gaseous ScCl2(NCO), name: dichloro(isocyanato)scandium; ωB97M-V//ωB97X-D3(BJ) (remark: not checked against measurements); vertical IE: 11.12 eV; AIE: 10.62 eV; VEA: 1.59 eV; adiabatic electron affinity EA_ad: 1.93 eV; negative-ion vertical detachment energy: 2.27 eV